First-principles data

| crystal | space group | system | functional | remark | result |
|---|---|---|---|---|---|
| Ta2N | P-31m | Ar trapped at a vacancy of Ta, Ar next to 4 N and 5 Ta, including the vacancy's formation, Ar taken from Ar gas, removed Ta referred to the pure element | PBEsol on rescaled r2SCAN geometries | not checked against measurements | solution energy E_sol excluding zero-point energy 7.78 eV; solution energy with zero-point vibrational energy (ZPVE) evaluated at the r2SCAN level 7.83 eV |
| IrO2 | P4_2/mnm, no. 136 | germanium in an interstitial position (Ge_{i}) | optB86b-vdW on r2SCAN geometries | not checked against measurements; it pushes an atom of Ir off its site | solution energy of Ge relative to bulk Ge 3.32 eV |
| Co | P6_3/mmc, no. 194 | vacancy-trapped sulfur, FM, S–Co CN = 12, incl. E_f(vacancy), μ_S from H2S less the released H2 | r2SCAN on rescaled RPBE geometries | not checked against measurements; this functional tends to overestimate metals' moments | solution energy E_sol excluding zero-point energy 0.71 eV; dissolution energy with RPBE zero-point correction 0.59 eV |
| Ta4N5 | I4/m | interstitial Cd | RPBE on r2SCAN geometries | not checked against measurements | solution energy of Cd relative to bulk Cd 4.71 eV |
| CoSi | P2_13, no. 198 | V_Si–B complex, 7 Co and 6 Si around B, counting Si vacancy formation relative to pure Si, B chemical potential set by its α-rhombohedral phase | RPBE on rescaled r2SCAN geometries | not checked against measurements | solution energy E_sol excluding zero-point energy 1.58 eV |
| additional bismuth atom in the amorphous TaB2 matrix | - | largest interstitial voids as initial sites, relaxed, arithmetic mean over sites | PBEsol on r2SCAN geometries | not checked against measurements; a learned potential made the glass | solution energy relative to bulk Bi 4.58 eV |
| Nb4N3 | I4/mmm, no. 139 | iridium-for-nitrogen substitution (Ir_{N}), lowest-energy inequivalent site, rich limits bounded by the elemental phases or spontaneous vacancy formation, competing compounds not considered | RPBE on r2SCAN geometries | not checked against measurements | dissolution energy of Ir from bulk Ir (Nb-rich) 4.32 eV; dissolution energy of Ir from bulk Ir (N-rich) 6.15 eV |
| TiC | Fm-3m | Ge on C's site | optB86b-vdW on r2SCAN geometries | not checked against measurements | defect formation energy of dissolved Ge, carbon chemical potential from diamond, Ge from its bulk 3.49 eV |
| additional lanthanum atom in the amorphous Cu50Zr50 matrix | - | largest interstitial voids as initial sites, relaxed, arithmetic mean over sites | r2SCAN | not checked against measurements; a learned potential made the glass | solution energy relative to bulk La 1.29 eV; saddle-point solution energy of the lowest-barrier hop vs. bulk La 2.71 eV |
| OsAl | Pm-3m, no. 221 | silicon-for-osmium substitution (Si_{Os}), element-rich limits at μi = μi(pure element) or where a vacancy formation energy reaches zero, other compounds neglected | r2SCAN | not checked against measurements | dissolution energy of Si from bulk Si (Os-rich) 0.72 eV; dissolution energy of Si from bulk Si (Al-rich) -0.17 eV |
| Ni2Si | Pnma, no. 62 | cadmium-for-nickel substitution (Cd_{Ni}), lowest-energy inequivalent site, rich limits bounded by the elemental phases or spontaneous vacancy formation, competing compounds not considered | optB86b-vdW on r2SCAN geometries | not checked against measurements | dissolution energy of Cd from bulk Cd (Ni-rich) 2.57 eV; dissolution energy of Cd from bulk Cd (Si-rich) 1.76 eV |
| TaN | P-62m | Cr on Ta's site, the lowest of the inequivalent sites, rich limits set by the pure elements or spontaneous vacancies, ignoring other compounds | RPBE on r2SCAN geometries | not checked against measurements; may not be converged with the cell's size | dissolution energy of Cr from bulk Cr (Ta-rich) 1.58 eV; dissolution energy of Cr from bulk Cr (N-rich) -0.38 eV |
| an extra Ir atom in amorphous HfAl2O5 | - | charge +3, Fermi level at mid-gap, mean over cells' lowest sites | HSE06 on r2SCAN geometries | not checked against measurements; a learned potential made the glass; the glass settled further in some cells | solution energy relative to a free Ir atom -2.44 eV |
| TiSi | Pnma, no. 62 | niobium-for-silicon substitution (Nb_{Si}) | optB86b-vdW on r2SCAN geometries | not checked against measurements | dissolution energy of Nb with elemental bulk Nb and Si as reference states 3.21 eV |
| RuSi | Pm-3m, no. 221 | silver-for-ruthenium substitution (Ag_{Ru}), element-rich limits at μi = μi(pure element) or where a vacancy formation energy reaches zero, other compounds neglected | PBEsol on r2SCAN geometries | not checked against measurements; may not be converged with the cell's size | dissolution energy of Ag from bulk Ag (Ru-rich) 3.20 eV; dissolution energy of Ag from bulk Ag (Si-rich) 2.28 eV |
| additional tungsten atom in the amorphous Si3N4 matrix | - | charge state q = +1, electron chemical potential at midgap, average over the cells' most stable sites | HSE06 on r2SCAN geometries | not checked against measurements; a learned potential made the glass; the guest binds to a flaw of the glass in some cells; the glass settled further in some cells | solution energy relative to a free W atom -4.22 eV |
| V2N | P-31m, no. 162 | zinc-for-nitrogen substitution (Zn_{N}), lowest-energy inequivalent site, rich limits bounded by the elemental phases or spontaneous vacancy formation, competing compounds not considered | r2SCAN | not checked against measurements | dissolution energy of Zn from bulk Zn (V-rich) 3.79 eV; dissolution energy of Zn from bulk Zn (N-rich) 7.07 eV |
| CoSi2 | Fm-3m, no. 225 | gallium-for-silicon substitution (Ga_{Si}), element-rich limits at μi = μi(pure element) or where a vacancy formation energy reaches zero, other compounds neglected | RPBE on r2SCAN geometries | not checked against measurements | dissolution energy of Ga from bulk Ga (Co-rich) 0.09 eV; dissolution energy of Ga from bulk Ga (Si-rich) 0.71 eV |
| TiB2 | P6/mmm, no. 191 | beryllium-for-titanium substitution (Be_{Ti}) | RPBE on r2SCAN geometries | not checked against measurements; may not be converged with the cell's size | dissolution energy of Be with elemental bulk Be and Ti as reference states 4.10 eV |
| additional rhodium atom in the amorphous CaMgSi2O6 matrix | - | charge state q = +3, electron chemical potential at midgap, average over the cells' most stable sites | DD-PBE0 on r2SCAN geometries | not checked against measurements; a learned potential made the glass | solution energy relative to a free Rh atom -1.61 eV |
| IrAl | Pm-3m | Mo on Al's site | PBEsol on r2SCAN geometries | not checked against measurements | dissolution energy of Mo with elemental bulk Mo and Al as reference states 3.71 eV |
| additional indium atom in the amorphous TiO2 matrix | - | charge state q = +3, electron chemical potential at midgap, average over the cells' most stable sites | r2SCAN | not checked against measurements; a learned potential made the glass | solution energy relative to bulk In -3.28 eV; solution energy relative to a free In atom -5.68 eV |
| TiAl3 | I4/mmm | I trapped at a vacancy of Al, the lowest of the inequivalent Al sites, I next to 4 Ti and 8 Al, including the vacancy's formation, I taken from I2 gas, removed Al referred to the pure element | r2SCAN | not checked against measurements | solution energy E_sol excluding zero-point energy 2.25 eV; solution energy E_sol including zero-point energy 2.27 eV |
| amorphous Zr2Al2O7 | - | one triplet O2 molecule, at one cell's lowest site, centred 2.56 Å from the nearest atom of the undisturbed glass, closest contact O to Al 2.24 Å | r2SCAN+rVV10 | not checked against measurements; a learned potential made the glass; the search can miss sites where the gas takes an electron or reacts | binding energy of the dissolved species in the host (free gas as zero, negative if bound) 0.74 eV; zero-point energy correction to the solution energy 0.06 eV |